Calculated properties

Calculations on a neutral vacancy on the I sublattice (site 1 of 2) in rhombohedral CoI12Y7 (R-3, No. 148) (40-atom cell) with DFT (r2SCAN) yield a net spin magnetisation per cell of 1 μB and a maximum atom-resolved spin moment of 0.309 μB. With hybrid DFT (HSE06), we obtain for a (110)-oriented tetragonal AlCoMn2 surface (P4mm, No. 99) (4.0 Å film) an electronic density of states near the Fermi level (within about 0.2 eV) of 0.340 states/eV per atom and a maximum atom-resolved spin moment of 4.098 μB. With PET-OMat-S (machine-learned potential), we obtain for a Lu-for-Sc substitution (8-fold site) in rhombohedral GaPtSc4Zn2 (R-3m, No. 166) (1 in 16) a substitutional energy of 0.1 eV. With HSE06+D3(BJ), we obtain for a Sn-for-Te substitution in 1T-niobium ditelluride (12.5% Sn) an electronic density of states near the Fermi level (within about 0.4 eV) of 0.510 states/eV per atom. With N12, we obtain for Zn substituting for Ga in In2Ga2AlSb5 (I-4m2) (1 in 6) (remark: doubtful: it includes the strain energy of another functional's geometry) a substitutional energy of 0.6 eV. Calculations on a neutral Hf interstitial in rhombohedral CuHf2InO6 (R3, No. 146) (70-atom cell) with DD-r2SCANH yield a calculated largest spacing between adjacent energy levels near the Fermi level of 2.834 eV and a calculated ε(lowest unoccupied) − ε(highest occupied) of 2.834 eV. Calculations on a neutral H interstitial in Ba2Mg2Sb3 (P-1) (28-atom cell) with r2SCAN+D4 yield a calculated largest spacing between adjacent energy levels near the Fermi level of 0.214 eV and a calculated ε(lowest unoccupied) − ε(highest occupied) of 0.214 eV. Calculations on the (001) surface of Zr6C2N (P42/mnm) (10.0 Å film) with DFT (PBEsol) yield an electronic density of states near the Fermi level (within about 0.2 eV) of 0.844 states/eV per atom. Calculations on Y9ZrIn6 (P1) (far pair) with DFT (PBEsol) yield an electronic density of states near the Fermi level (within about 0.4 eV) of 1.015 states/eV per atom and a pairwise interaction energy ΔE_int (positive = repulsive) of 0.664 eV. With hybrid DFT (HSE06), we obtain for a neutral vacancy on the Al sublattice in trigonal Al2Ga2LaY (P-3m1, No. 164) (24-atom cell, from the pure elements) (remark: doubtful: it includes the strain energy of another functional's geometry) a formation energy E_f of 1.8 eV. With AM05, we obtain for a Fe-for-Zr substitution in c-zirconium(IV) nitride (I-43d, No. 220) (1 in 12) a net spin magnetisation per cell of 4.07 μB and a maximum atom-resolved spin moment of 3.003 μB. With DFT (r2SCAN), we obtain for orthorhombic ordered Hf0.5Ti0.5NiSi (Amm2, No. 38) a c-axis length of 13.61 Å, a theoretical density of 7.674 g/cm^3, a mean nearest-neighbor separation of 2.494 Å and an average distance between Hf and its 12 nearest neighbours of 2.921 Å. With TASK, we obtain for a (110)-oriented orthorhombic PtTa surface (Cmcm, No. 63) (10.8 Å film) an electronic density of states near the Fermi level (within about 0.2 eV) of 0.724 states/eV per atom. Calculations on a (010)-oriented monoclinic NbO5V surface (P21/m, No. 11) (7.4 Å film) with N12 (remark: doubtful: it includes the strain energy of another functional's geometry) yield a surface energy of 0.5 J/m2. With DFT (r2SCAN), we obtain for a Sb-for-Ir substitution in tetragonal Br5ClCs2Ir (I4mm, No. 107) (1 in 4) a lattice parameter along the a axis of 7.538 Å, a c-axis length of 10.89 Å, an average distance from the dopant site to its 6 nearest neighbors of 2.568 Å and a volume change per atom of 1.504 %. Calculations on a (110)-oriented monoclinic AgAuCuIn3 surface (C2/m, No. 12) (14.1 Å film) with vdW-DF-cx (remark: doubtful: it includes the strain energy of another functional's geometry) yield a surface energy of 0.9 J/m2. With SCAN+rVV10, we obtain for a neutral vacancy on the Hf sublattice in rhombohedral ordered Hf0.5Zr0.5Ge (R-3m, No. 166) (52-atom cell) an electronic density of states near the Fermi level (within about 0.4 eV) of 0.312 states/eV per atom. Calculations on a neutral vacancy on the Pd sublattice (site 1 of 2) in monoclinic Ba8Pd3Pt2 (C2/m, No. 12) (26-atom cell, from the pure elements) with r2SCAN+SOC (remark: doubtful: it includes the strain energy of another functional's geometry) yield a formation energy E_f of 0.6 eV. With PET-OMAD-S (machine-learned potential), we obtain for a Be-for-Mg substitution in chalcopyrite magnesium germanium arsenide (1 in 10) a substitutional energy of 0.7 eV. With hybrid DFT (HSE06), we obtain for a Br-for-Te substitution (next to 3 Bi) in a sheet of BiSbSeTe2 (7.14% Br) (remark: doubtful: the k-mesh, or the interpolation on it, may be too coarse) a calculated largest spacing between adjacent energy levels near the Fermi level of 0.842 eV and a net spin magnetisation per cell of 1 μB. Calculations on a Te-for-P substitution in trigonal Co2P2Ta (P-3m1, No. 164) (1 in 12) with TM yield an electronic density of states near the Fermi level (within about 0.4 eV) of 0.612 states/eV per atom. Calculations on monoclinic H3I6Sc2Y (Cm, No. 8) with r2SCAN+D3(BJ) yield a volume per atom of 25 Å³ per atom. Calculations on a Se-for-P substitution in cubic AlCr6P (Pm-3, No. 200) (1 in 4) with MS-PBEl yield an electronic density of states near the Fermi level (within about 0.4 eV) of 0.686 states/eV per atom. Calculations on neutral antisite Ta on the Nb sublattice (site 3 of 4) in monoclinic ordered Ta0.5Nb0.5As0.125P0.875 (Cm, No. 8) (32-atom cell) with DFT (r2SCAN) yield an electronic density of states near the Fermi level (within about 0.4 eV) of 0.181 states/eV per atom. Calculations on rhombohedral Fe3MnNi (R3m, No. 160) with PET-OMat-S (machine-learned potential) (remark: without LO-TO splitting) yield a top zone-centre optical mode of 276 1/cm. Calculations on Ge substituting for C in CuC2N3 (Cmcm) (1 in 12) with HSE06+D3 yield a lattice parameter along the a axis of 3.634 Å, a b lattice parameter of 6.137 Å, a c-axis length of 15.50 Å, an average distance from the dopant site to its 2 nearest neighbors of 1.730 Å and a volume change per atom of -0.965 %. Calculations on trigonal barium disilicide with DFT (LDA) yield an electronic density of states near the Fermi level (within about 0.4 eV) of 0.373 states/eV per atom. Calculations on orthorhombic CrMg11O36Si12 (Imm2, No. 44) with DFT (r2SCAN) (remark: doubtful) yield a calculated largest spacing between adjacent energy levels near the Fermi level of 1.363 eV. With DFT (LDA), we obtain for hexagonal Cr6Ge6Zr (P6/mmm, No. 191) an electronic density of states near the Fermi level (within about 0.4 eV) of 0.867 states/eV per atom. Calculations on rhombohedral C3P2Ti5 (R-3m, No. 166) with r2SCAN-L yield an electronic density of states near the Fermi level (within about 0.4 eV) of 0.414 states/eV per atom. Calculations on the (001) surface of KCuS (Pnma) (12.4 Å film) with PBEsol+D3 yield an EA of 2.1 eV. Calculations on a (10-10)-oriented trigonal CuPd2Sc3 surface (P-3m1, No. 164) (11.9 Å film) with hybrid DFT (HSE06) yield a calculated electronic band gap of 0.0 eV.